Computed values

Calculations on In substituting for Cd in CdS (R3m) (under -0.75% of biaxial strain in the (111) plane, 1 in 16) with PBEsol yield a unit cell dimension a of 4.094 Å, a unit-cell parameter c of 10.22 Å, a doped-site bond distance d_avg, averaged over the 4 nearest neighbours of 2.510 Å and a relative change in volume per atom of 0.768 %.